Calculated properties

At the r2SCAN + Boltzmann transport with a constant mean free path level, AuGa (No. 62) (r²SCAN meta-GGA geometry, axes labelled c, a, b from longest to shortest) (remark: this method missed its lab check; the bands' parts of the mean Hall coefficient nearly cancel, so unequal scattering could change even its sign; so anisotropic that a polycrystal's value can lie far from the mean) shows a weak-field ordinary Hall coefficient at 295 K with the magnetic field along the a axis of 0.630 ×10⁻¹⁰ m³/C, a low-field ordinary Hall constant at 295 K for a field applied along the b direction (positive if hole-like) of -0.909 ×10⁻¹⁰ m³/C, a weak-field ordinary Hall constant at 295 K for a c-axis field (positive if hole-like) of -0.311 ×10⁻¹⁰ m³/C and an ordinary ⟨RH⟩ (295 K, B → 0, orientation average) of -0.197 ×10⁻¹⁰ m³/C.
According to r2SCAN + Boltzmann transport with a constant relaxation time, Ba₃Rh₄Ge₁₆ (No. 139) (structure optimized with r2SCAN) (remark: this method missed its lab check on Hall coefficients for a constant mean free path) has a weak-field ordinary Hall coefficient at 295 K with the magnetic field along the a axis of 1.72 ×10⁻¹⁰ m³/C, a weak-field ordinary Hall constant at 295 K for a c-axis field (positive if hole-like) of 3.70 ×10⁻¹⁰ m³/C and an ordinary ⟨RH⟩ (295 K, B → 0, orientation average) of 2.38 ×10⁻¹⁰ m³/C.
At the r2SCAN + Boltzmann transport with a constant mean free path level, Zr₃AlN (No. 63) (structure optimized with r2SCAN, axes chosen so that b > c > a) (remark: this method missed its lab check; so anisotropic that a polycrystal's value can lie far from the mean) shows a weak-field ordinary Hall coefficient at 295 K with the magnetic field along the a axis of 13.4 ×10⁻¹⁰ m³/C, a low-field ordinary Hall constant at 295 K for a field applied along the b direction (positive if hole-like) of 1.21 ×10⁻¹⁰ m³/C, a weak-field ordinary Hall constant at 295 K for a c-axis field (positive if hole-like) of -1.72 ×10⁻¹⁰ m³/C and an ordinary ⟨RH⟩ (295 K, B → 0, orientation average) of 4.29 ×10⁻¹⁰ m³/C.
At the PBEsol + Boltzmann transport with a constant relaxation time level, HfPdGe (P21/m) (r2SCAN structure, axes b < a < c) (remark: the same calculation in r2SCAN missed its lab check on Hall coefficients for a constant mean free path; so anisotropic that a polycrystal's value can lie far from the mean) shows an ordinary ⟨RH⟩ (295 K, B → 0, orientation average) of 9.65 ×10⁻¹⁰ m³/C.
According to PBEsol + Boltzmann transport with a constant relaxation time, BaMgSi (No. 129) (structure optimized with r2SCAN) (remark: the same calculation in r2SCAN missed its lab check on Hall coefficients for a constant mean free path; the mean Hall coefficient's sign depends on the scattering that is assumed; so anisotropic that a polycrystal's value can lie far from the mean) has a weak-field ordinary Hall coefficient at 295 K with the magnetic field along the a axis of -23.5 ×10⁻¹⁰ m³/C, a weak-field ordinary Hall constant at 295 K for a c-axis field (positive if hole-like) of 11.0 ×10⁻¹⁰ m³/C and an ordinary ⟨RH⟩ (295 K, B → 0, orientation average) of -12.0 ×10⁻¹⁰ m³/C.
According to PBEsol + Boltzmann transport with a constant mean free path, TaNiP₂ (No. 62) (r²SCAN meta-GGA geometry, axes labelled c, a, b from longest to shortest) (remark: the same calculation in r2SCAN missed its lab check) has a weak-field ordinary Hall coefficient at 295 K with the magnetic field along the a axis of 11.1 ×10⁻¹⁰ m³/C, a low-field ordinary Hall constant at 295 K for a field applied along the b direction (positive if hole-like) of 2.78 ×10⁻¹⁰ m³/C, a weak-field ordinary Hall constant at 295 K for a c-axis field (positive if hole-like) of 2.33 ×10⁻¹⁰ m³/C and an ordinary ⟨RH⟩ (295 K, B → 0, orientation average) of 5.39 ×10⁻¹⁰ m³/C.
According to LAK + Boltzmann transport with a constant mean free path, TaSiAs (P4/nmm) (r2SCAN structure) (remark: the same calculation in r2SCAN missed its lab check; the mean Hall coefficient's sign depends on the scattering that is assumed) has a weak-field ordinary Hall coefficient at 295 K with the magnetic field along the a axis of 0.394 ×10⁻¹⁰ m³/C, a weak-field ordinary Hall constant at 295 K for a c-axis field (positive if hole-like) of 9.55 ×10⁻¹⁰ m³/C and an ordinary ⟨RH⟩ (295 K, B → 0, orientation average) of 3.45 ×10⁻¹⁰ m³/C.
At the HSE06 + Boltzmann transport with a constant mean free path level, ZrIn3 (I4/mmm) (r2SCAN structure) (remark: the same calculation in r2SCAN missed its lab check; so anisotropic that a polycrystal's value can lie far from the mean) shows a weak-field ordinary Hall coefficient at 295 K with the magnetic field along the a axis of -1.36 ×10⁻¹⁰ m³/C, a weak-field ordinary Hall constant at 295 K for a c-axis field (positive if hole-like) of -1.17 ×10⁻¹⁰ m³/C and an ordinary ⟨RH⟩ (295 K, B → 0, orientation average) of -1.30 ×10⁻¹⁰ m³/C.
According to LAK + Boltzmann transport with a constant relaxation time, Ni₂Zn₃Si (No. 227) (structure optimized with r2SCAN) (remark: the same calculation in r2SCAN missed its lab check on Hall coefficients for a constant mean free path) has a low-field ordinary Hall constant at 295 K (positive if hole-like) of 1.55 ×10⁻¹⁰ m³/C.
At the LAK + Boltzmann transport with a constant relaxation time level, Y₂Ni₁₂P₇ (No. 174) (structure optimized with r2SCAN) (remark: the same calculation in r2SCAN missed its lab check on Hall coefficients for a constant mean free path; so anisotropic that a polycrystal's value can lie far from the mean) shows a weak-field ordinary Hall coefficient at 295 K with the magnetic field along the a axis of 2.77 ×10⁻¹⁰ m³/C, a weak-field ordinary Hall constant at 295 K for a c-axis field (positive if hole-like) of 3.44 ×10⁻¹⁰ m³/C and an ordinary ⟨RH⟩ (295 K, B → 0, orientation average) of 3.00 ×10⁻¹⁰ m³/C.
According to HSE06 + Boltzmann transport with a constant relaxation time, YNiSi₃ (No. 65) (structure optimized with r2SCAN, axes chosen so that b > c > a) (remark: the same calculation in r2SCAN missed its lab check on Hall coefficients for a constant mean free path; a component's sign depends on the scattering that is assumed; so anisotropic that a polycrystal's value can lie far from the mean) has a weak-field ordinary Hall coefficient at 295 K with the magnetic field along the a axis of 1.35 ×10⁻¹⁰ m³/C, a low-field ordinary Hall constant at 295 K for a field applied along the b direction (positive if hole-like) of 2.70 ×10⁻¹⁰ m³/C, a weak-field ordinary Hall constant at 295 K for a c-axis field (positive if hole-like) of -0.027 ×10⁻¹⁰ m³/C and an ordinary ⟨RH⟩ (295 K, B → 0, orientation average) of 1.34 ×10⁻¹⁰ m³/C.
At the r2SCAN+SOC + Boltzmann transport with a constant relaxation time level, Ba₄Bi₃ (No. 220) (structure optimized with r2SCAN) (remark: the same calculation in r2SCAN missed its lab check on Hall coefficients for a constant mean free path; without dispersion, so weakly bound layers or chains may lie too far apart) shows a low-field ordinary Hall constant at 295 K (positive if hole-like) of 64.6 ×10⁻¹⁰ m³/C.
According to r2SCAN+SOC + Boltzmann transport with a constant relaxation time, TaRhTe4 (Pmn21) (r2SCAN structure, axes a < b < c) (remark: the same calculation in r2SCAN missed its lab check on Hall coefficients for a constant mean free path; without dispersion, so weakly bound layers or chains may lie too far apart; its Fermi surface is small, so slight doping could change this greatly; so anisotropic that a polycrystal's value can lie far from the mean) has a weak-field ordinary Hall coefficient at 295 K with the magnetic field along the a axis of 561 ×10⁻¹⁰ m³/C, a low-field ordinary Hall constant at 295 K for a field applied along the b direction (positive if hole-like) of 267 ×10⁻¹⁰ m³/C, a weak-field ordinary Hall constant at 295 K for a c-axis field (positive if hole-like) of 88.9 ×10⁻¹⁰ m³/C and an ordinary ⟨RH⟩ (295 K, B → 0, orientation average) of 305 ×10⁻¹⁰ m³/C.
According to r2SCAN+SOC + Boltzmann transport with a constant relaxation time, LuNi₂B₂C (lutetium nickel borocarbide) (No. 139) (structure optimized with r2SCAN) (remark: the same calculation in r2SCAN missed its lab check on Hall coefficients for a constant mean free path) has a weak-field ordinary Hall coefficient at 295 K with the magnetic field along the a axis of -1.49 ×10⁻¹⁰ m³/C, a weak-field ordinary Hall constant at 295 K for a c-axis field (positive if hole-like) of -1.68 ×10⁻¹⁰ m³/C and an ordinary ⟨RH⟩ (295 K, B → 0, orientation average) of -1.55 ×10⁻¹⁰ m³/C.
At the PBEsol + Boltzmann transport with a constant mean free path level, orthorhombic tungsten monoboride (structure optimized with r2SCAN, axes chosen so that b > a > c) (remark: the same calculation in r2SCAN missed its lab check) shows a weak-field ordinary Hall coefficient at 295 K with the magnetic field along the a axis of -0.706 ×10⁻¹⁰ m³/C, a low-field ordinary Hall constant at 295 K for a field applied along the b direction (positive if hole-like) of -0.800 ×10⁻¹⁰ m³/C, a weak-field ordinary Hall constant at 295 K for a c-axis field (positive if hole-like) of -1.40 ×10⁻¹⁰ m³/C and an ordinary ⟨RH⟩ (295 K, B → 0, orientation average) of -0.967 ×10⁻¹⁰ m³/C.
According to r2SCAN+SOC + Boltzmann transport with a constant mean free path, Ti₂Ga₃ (No. 83) (structure optimized with r2SCAN) (remark: the same calculation in r2SCAN missed its lab check; the mean Hall coefficient's sign depends on the scattering that is assumed) has a weak-field ordinary Hall coefficient at 295 K with the magnetic field along the a axis of 2.76 ×10⁻¹⁰ m³/C, a weak-field ordinary Hall constant at 295 K for a c-axis field (positive if hole-like) of -0.950 ×10⁻¹⁰ m³/C and an ordinary ⟨RH⟩ (295 K, B → 0, orientation average) of 1.53 ×10⁻¹⁰ m³/C.
According to HSE06 + Boltzmann transport with a constant mean free path, ScCu₂Si₂ (No. 139) (structure optimized with r2SCAN) (remark: the same calculation in r2SCAN missed its lab check) has a weak-field ordinary Hall coefficient at 295 K with the magnetic field along the a axis of 1.98 ×10⁻¹⁰ m³/C, a weak-field ordinary Hall constant at 295 K for a c-axis field (positive if hole-like) of 0.984 ×10⁻¹⁰ m³/C and an ordinary ⟨RH⟩ (295 K, B → 0, orientation average) of 1.65 ×10⁻¹⁰ m³/C.
According to PBEsol + Boltzmann transport with a constant mean free path, CsCl-type ScRu (structure optimized with r2SCAN) (remark: the same calculation in r2SCAN missed its lab check) has a low-field ordinary Hall constant at 295 K (positive if hole-like) of 0.929 ×10⁻¹⁰ m³/C.
According to HSE06 + Boltzmann transport with a constant relaxation time, MoSi2-type Ti₂Pd (structure optimized with r2SCAN) (remark: the same calculation in r2SCAN missed its lab check on Hall coefficients for a constant mean free path) has a weak-field ordinary Hall coefficient at 295 K with the magnetic field along the a axis of 0.969 ×10⁻¹⁰ m³/C, a weak-field ordinary Hall constant at 295 K for a c-axis field (positive if hole-like) of -0.387 ×10⁻¹⁰ m³/C and an ordinary ⟨RH⟩ (295 K, B → 0, orientation average) of 0.517 ×10⁻¹⁰ m³/C.
According to r2SCAN + Boltzmann transport with a constant relaxation time, Li₂CdSn (No. 225) (structure optimized with r2SCAN) (remark: this method missed its lab check on Hall coefficients for a constant mean free path; the lattice has imaginary phonons at 295 K in one or more functionals; the mean Hall coefficient's sign depends on the scattering that is assumed) has a low-field ordinary Hall constant at 295 K (positive if hole-like) of -0.716 ×10⁻¹⁰ m³/C.
At the HSE06 + Boltzmann transport with a constant mean free path level, LuPd₂Ge (No. 62) (crystal structure from r²SCAN, lattice constants ordered c < b < a) (remark: the same calculation in r2SCAN missed its lab check) shows a weak-field ordinary Hall coefficient at 295 K with the magnetic field along the a axis of -1.33 ×10⁻¹⁰ m³/C, a low-field ordinary Hall constant at 295 K for a field applied along the b direction (positive if hole-like) of -3.26 ×10⁻¹⁰ m³/C, a weak-field ordinary Hall constant at 295 K for a c-axis field (positive if hole-like) of -13.1 ×10⁻¹⁰ m³/C and an ordinary ⟨RH⟩ (295 K, B → 0, orientation average) of -5.89 ×10⁻¹⁰ m³/C.
At the PBEsol + Boltzmann transport with a constant relaxation time level, CdI2-type iridium ditelluride (structure optimized with r2SCAN) (remark: the same calculation in r2SCAN missed its lab check on Hall coefficients for a constant mean free path; without dispersion, so weakly bound layers or chains may lie too far apart; the mean Hall coefficient's sign depends on the scattering that is assumed) shows a weak-field ordinary Hall coefficient at 295 K with the magnetic field along the a axis of -0.228 ×10⁻¹⁰ m³/C, a weak-field ordinary Hall constant at 295 K for a c-axis field (positive if hole-like) of -0.292 ×10⁻¹⁰ m³/C and an ordinary ⟨RH⟩ (295 K, B → 0, orientation average) of -0.249 ×10⁻¹⁰ m³/C.
According to PBEsol + Boltzmann transport with electron-phonon scattering, BaAu₂ (No. 191) (remark: the same calculation in r2SCAN missed its lab check on Hall coefficients for a constant mean free path) has a weak-field ordinary Hall coefficient at 295 K with the magnetic field along the a axis of -7.08 ×10⁻¹⁰ m³/C, a weak-field ordinary Hall constant at 295 K for a c-axis field (positive if hole-like) of -6.71 ×10⁻¹⁰ m³/C, an ordinary ⟨RH⟩ (295 K, B → 0, orientation average) of -6.96 ×10⁻¹⁰ m³/C and a Hall mobility μH limited by electron-phonon scattering (T = 295 K, from orientationally averaged quantities) of 38 cm² V⁻¹ s⁻¹.
At the r2SCAN + Boltzmann transport with a constant relaxation time level, Ta₂PdSe₆ (No. 12) (structure optimized with r2SCAN, axes chosen so that a > c > b) (remark: this method missed its lab check on Hall coefficients for a constant mean free path; without dispersion, so weakly bound layers or chains may lie too far apart; the mean Hall coefficient's sign depends on the scattering that is assumed; so anisotropic that a polycrystal's value can lie far from the mean; numerically unsure, as it hardly conducts in one direction) shows an ordinary ⟨RH⟩ (295 K, B → 0, orientation average) of 27.1 ×10⁻¹⁰ m³/C.